Simulation summary

With HSE06 (on a learned potential's structures, which DFT didn't relax again where its forces were small, with any size correction from that potential's own relaxations, and in HSE06's lattice), we obtain for Mg6GeO8 [Cmcm] (ion: Cu, by: interstitial, directions: 1) a HSE06-calculated migration energy E_m of Cu_i along the easiest route of 4.79 eV.